{"compound": "Cu", "system": "V_Cu-mediated Ag_Cu diffusion, path: the lowest for long-range travel", "method": "GGA-PBEsol", "migration energy [eV]": 0.82}
{"compound": "initially bare (101̄0)-oriented AlN after a surface uptake of 6.5 × 10¹⁴ HF/cm²", "system": "0.93 nm² cell", "method": "HSE06//r2SCAN+rVV10", "HOMO level of the slab's upper half relative to vacuum [eV]": -9.19, "lowest unoccupied state in the upper half of the slab, referenced to the vacuum level [eV]": -2.88}
{"compound": "gas-phase reaction PH2Et → PH3 + C2H4", "method": "transition-state theory on r2SCAN-D4//PBE0-D3(BJ)", "remark": "not checked against measurements", "common logarithm of the unimolecular rate coefficient in the high-pressure limit (s⁻¹), 200 °C": -16.5, "common logarithm of the unimolecular rate coefficient in the high-pressure limit (s⁻¹), 300 °C": -11.2, "common logarithm of the unimolecular rate coefficient in the high-pressure limit (s⁻¹), 400 °C": -7.5}
{"compound": "SiH₃I adsorbed on the Si-terminated C54 TiSi₂(111) surface", "method": "detailed balance with unit sticking on r2SCAN+rVV10//rev-vdW-DF2", "remark": "the same calculation in rev-vdW-DF2 missed its lab check on binding energies; a pose with a barely broken bond is lower; some starts fell apart, so it may be short-lived", "log10 of the rate constant for desorption in s⁻¹ at 200 °C": 12.1, "log10 of the rate constant for desorption in s⁻¹ at 300 °C": 12.6, "log10 of the rate constant for desorption in s⁻¹ at 400 °C": 12.9}
{"compound": "rock salt GaN with Mg on 6.25% of the cation sites and compensating vacancies on 2.08% of the N sites", "system": "stress-free, one quasi-random Ga45Mg3N47 cell", "method": "GGA-PBEsol", "remark": "the same calculation in r2SCAN+rVV10 missed its lab check", "total energy difference with respect to the wurtzite phase [meV per formula unit]": 706.8}
{"compound": "an extra Cu atom in amorphous Si3N4", "system": "charge +1, Fermi level at mid-gap, mean over cells' lowest sites", "method": "HSE06 on r2SCAN geometries", "remark": "not checked against measurements; a learned potential made the glass; the guest binds to a flaw of the glass in some cells", "solution energy relative to a free Cu atom [eV]": -2.29}
{"compound": "In-Ga-Zn oxide (amorphous, 2:1:1 metal atomic ratio)", "system": "13 O atoms (those within 4 Å of the defect) at an O vacancy (charge 0; the missing O was bonded to 2 In and 2 Zn; nearest metals Zn at 1.6 Å, Zn at 1.9 Å, In at 2.1 Å, In at 2.5 Å and Ga at 3.4 Å)", "method": "r²SCAN", "remark": "not checked against measurements; a learned potential made the glass", "initial-state ⟨EB(defect) − EB(no defect)⟩ for the O 1s level of the same atoms [eV]": 0.05}
{"compound": "O-covered Mo(110) (0.50 ML, threefold sites, 2×1)", "system": "F atom (in F4Mo; bonded to Mo, and to Mo of the surface) of reacted MoF6 (split into F4Mo (on Mo and O) and 2 × F (on Mo)), coverage 0.89 per nm²", "method": "RPBE ΔSCF on r2SCAN+rVV10 geometries", "remark": "not checked against measurements; other products may be lower", "ΔBE(F 1s) vs. F bonded to Mo in MoF₆(g) (adsorbate-free surface work function Φ added) [eV]": -3.91}
{"compound": "hydroxylated α-Al2O3(0001), with 15.3 bridging OH per nm²", "system": "ordered monolayer of the silanetriol C6H8O3Si (O-H* + R-Si(OH)3 → O-Si(OH)2R* + H2O, R = phenyl), 3.41 molecules per nm², 2 per cell", "method": "optB88-vdW on rev-vdW-DF2 geometries", "remark": "not checked against measurements; the silanes aren't cross-linked", "per-molecule reaction energy ΔEr (from the uncoated surface and gaseous reactant, ΔEr < 0 favorable) [eV]": -0.71}
{"compound": "hydrogenated amorphous silicon nitride (SiN:H) with 20% H (modelled as Si44N62H26)", "system": "one N2 molecule, at one cell's bottleneck, in a ring of 6 Si and 6 N atoms, centred 1.52 Å from the nearest atom of the undisturbed glass, closest contact N to H 2.03 Å", "method": "PBE0-D3(BJ) on r2SCAN+rVV10 geometries", "remark": "not checked against measurements; the glass is a bond-switching model; for the intact gas, which may also react with the glass", "gas permeation barrier, taken as the maximum insertion energy along the easiest path through the glass with respect to the free gas [eV]": 3.24, "diffusion activation energy ED (maximum along the most favourable pathway through the glass, measured from the most stable site) [eV]": 2.96}
{"compound": "aqueous Ti(OH)₃-OTi(OH)₃ + H₂SO₄ reaction (Ti–O cleavage, TiO₂ cluster model)", "system": "3 further explicit waters, etchant at 1 mol/L, its parts already together, a path on which the metal first binds the new group", "method": "ωB97M-V/SMD//B3LYP-D4", "remark": "this method missed its lab check; a lower path may exist; the metal has fewer neighbors than in many solids, so may react far more easily than its film; the metal may hold too few waters; ωB97M-V's barriers on metals are below measured ones; forms with a further bridge, which can be much lower, were left out", "gas-phase electronic energy component of the Gibbs free energy of activation at 25 °C [kJ/mol]": 32.6, "continuum solvation component of the Gibbs free energy barrier at 25 °C [kJ/mol]": 29.4, "contribution of the zero-point energy change to the free energy of activation at 25 °C [kJ/mol]": -14.6, "thermal contribution to the activation enthalpy (excluding zero-point energy) at 25 °C [kJ/mol]": 1.7, "−TΔS‡ at 25 °C [kJ/mol]": -4.8}
{"compound": "W(CO)₆ on am-SiO₂ with a surface Si-CH₃ concentration of 4.1×10¹⁴ cm⁻²", "system": "coverage 0.69 per nm², intact", "method": "r2SCAN+rVV10", "remark": "one small patch, and a learned potential made the glass", "shortest nonbonded distance from O of the adsorbed species to Si of the substrate surface [angstrom]": 3.50}
{"compound": "gas-phase reaction Al(CH3CH(CH3)O)(CH3)2 + Si(O)(OSiH3)2 → Al(OSi(OSiH3)2(OCH(CH3)2))(CH3)2", "system": "second reactant: a molecular model of a silanone, which is an Si=O; surface modeled: silica", "method": "ωB97X-D3(BJ)", "remark": "the new group bends back onto the metal, which a surface may not allow", "molar reaction entropy ΔrS at T = 298 K and p = 1 bar [J/(mol K)]": -220.4, "change in zero-point energy on reaction [kJ/mol]": 10.8}
{"compound": "substrate-free HfO₂ film 6 cation layers thick, cut parallel to the (100) plane of the antipolar Pbca crystal", "system": "indexed on a 10.0 × 5.2 × 5.0 Å cell, 1×2 cell, bare", "method": "r2SCAN+rVV10", "remark": "not checked against measurements; the k-mesh can miss a band edge", "energy from the valence band maximum to the vacuum level (average of both surfaces) [eV]": 7.45, "mean electron affinity of the two faces [eV]": 3.13, "computed bandgap energy (counting any surface states) [eV]": 4.32}
{"compound": "gas-phase dissociative electron attachment e⁻ + PH(OMe) → P(OMe)⁻ + H", "method": "PBE0-D3(BJ)//ωB97X-D3(BJ)", "remark": "not checked against measurements", "thermochemical onset at 0 K [eV]": 2.41}
{"compound": "AlP", "space_group": "F4̄3m", "system": "shear displacement of 1/2[11̄0] across the (111) slip plane, in the shuffle set", "method": "HSE06 on r2SCAN geometries", "remark": "not checked against measurements", "unstable stacking energy, atoms relaxed laterally as well as along the fault normal [mJ/m²]": 1260}